DFT results

r2SCAN+SOC gives the (11-20) face of trigonal Cs2PbF6 (space group P-3m1) (6.4 Å film) (remark: doubtful: it includes the strain energy of another functional's geometry) an E_surf of 0.3 J/m2.

MACE-MPA-0 (machine-learned potential) gives the (110) face of orthorhombic InGeI3 (space group Cmcm) (8.3 Å film) an E_surf of 0.1 J/m2.

PBEsol gives the (110) face of tetragonal VRhNiZn (space group P4mm) (5.7 Å film) an E_surf of 2.3 J/m2.

r2SCAN gives the (11-20) face of rhombohedral Co2NiAl4 (space group R3m) (5.4 Å film) an E_surf of 1.7 J/m2.

r2SCAN+SOC gives the (110) face of tetragonal Hf2AgCu (space group P4mm) (14.1 Å film) (remark: doubtful: it includes the strain energy of another functional's geometry) an E_surf of 1.9 J/m2.

PET-MAD-S 1.6 (machine-learned potential) predicts that the (11-20) face of trigonal LaAu2ZnGa2 (space group P-3m1) (6.6 Å film) has an E_surf of 1.0 J/m2.

r2SCAN+SOC gives the (001) face of monoclinic RhPtPd4 (space group C2/m) (4.2 Å film) (remark: doubtful: it includes the strain energy of another functional's geometry) an E_surf of 1.8 J/m2.

HISS predicts that the (100) face of orthorhombic Ga2O3 (space group Pbcn) (11.0 Å film) (remark: doubtful: it includes the strain energy of another functional's geometry) has an E_surf of 1.3 J/m2.